DFT results

Y3Ni4Cu2 [C2/m, no. 12]
functional: DFT-r2SCAN
elastic constant (C46): 14.7 GPa

Mg3(SO4)2(OH)2 [P4_32_12, no. 96]
functional: DFT-r2SCAN
mean Bader charge (Mg): 1.78 e
mean Bader charge (H): 0.58 e
mean Bader charge (S): 4.15 e
mean Bader charge (O): -1.48 e

RbLaTiO4 [P4/nmm, no. 129]
functional: r2SCAN shifted to the HSE06 gap
refractive index at long wavelengths: 2.01
electronic permittivity: 4.03
refractive index at 589 nm: 2.05
birefringence at long wavelengths: 0.066
birefringence at 589 nm: 0.064
Abbe number: 32

C8H18Cl2N2O2Zn [P-1, no. 2]
functional: r2SCAN+rVV10
mean electron effective mass: 1.70 m_e

PrCrB4 [Pbam]
functional: DFT-r2SCAN
electrons per atom (filled shells, Pr 5d): 2.1
band centre from the Fermi level (filled shells, Pr 5d): -3.69 eV
electrons per atom (filled shells, Cr 3d): 4.9
band centre from the Fermi level (filled shells, Cr 3d): -2.46 eV
electrons per atom (filled shells, B 2p): 2.4
band centre from the Fermi level (filled shells, B 2p): -3.93 eV

SrNi2Al [P63/mmc]
functional: DFT-r2SCAN
plasma frequency: 4.77 eV
rms Fermi velocity: 5.28 ×10⁵ m/s
resistivity times mean free path: 12.0 ×10⁻¹⁶ Ω m²
lowest plasma frequency: 2.09 eV
highest plasma frequency: 5.65 eV
resistivity times mean free path along best axis: 8.69 ×10⁻¹⁶ Ω m²

NaNiHP2O7 [P-1, no. 2]
functional: r2SCAN+U
Neel temperature: 11 K
mean field temperature: 16 K
Curie Weiss temperature: -8.5 K
magnon bandwidth: 5.0 meV
fastest magnon speed: 2.2 km/s
slowest magnon speed: 0.97 km/s

Zr3CNS [P-3m1, no. 164]
functional: DFT-r2SCAN
states at the Fermi level per eV per atom of its element (Zr 4d): 0.50
states at the Fermi level per eV per atom of its element (C 2p): 0.055
states at the Fermi level per eV per atom of its element (N 2p): 0.093
states at the Fermi level per eV per atom of its element (S 3p): 0.056

BaPd3Te2 [C2/m, no. 12]
functional: DFT-r2SCAN
field gradient Vzz (Ba): -3.85 ×10²¹ V/m²
field gradient's asymmetry (Ba): 0.79
quadrupole coupling size (Ba): 22.0 MHz
highest NQR line (Ba): 12.1 MHz

LiNiCo2F8 [Cmmm, no. 65]
functional: r2SCAN+U
magnetisation: 0.45 T
spin polarisation at Fermi level: -100 %

MgFe2PaO6 [R3]
functional: r2SCAN+U shifted to the HSE06 gap
refractive index at 589 nm (across c): 2.24
refractive index at 589 nm (along c): 2.23

MgHf2Zr2 [C2/c, no. 15]
functional: DFT-r2SCAN
mean Bader basin volume (Mg): 7.2 Å³
mean Bader basin volume (Hf): 29.3 Å³
mean Bader basin volume (Zr): 23.4 Å³